With r²SCAN, we obtain for Ca2Ni3AgSb4 in P-4m2 a plasma frequency of 3.81 eV, a rms Fermi velocity of 5.60 ×10⁵ m/s, a resistivity times mean free path of 19.9 ×10⁻¹⁶ Ω m², a lowest plasma frequency of 3.19 eV, a highest plasma frequency of 4.09 eV and a resistivity times mean free path along best axis of 17.1 ×10⁻¹⁶ Ω m². With r²SCAN, we obtain for NaBaTiNbO6 in F-43m a distance to the next valence band of 0.00 eV.